Calculated properties

ordered ZrAs0.5P0.5 in P63/mmc, no. 194 | DFT (r2SCAN) | elastic stiffness C11: 210 GPa | elastic stiffness C12: 87.8 GPa | elastic stiffness C13: 95.3 GPa | elastic stiffness C33: 244 GPa | elastic stiffness C44: 122 GPa
Nb4InGaC2 in P-6m2 | DFT (r2SCAN) | elastic shear modulus: 108 GPa | elastic modulus (E): 268 GPa | lateral contraction ratio ν: 0.25 | volumetric mass density: 7.95 g/cm3 | bulk modulus: 178 GPa | Ranganathan–Ostoja-Starzewski anisotropy index: 0.18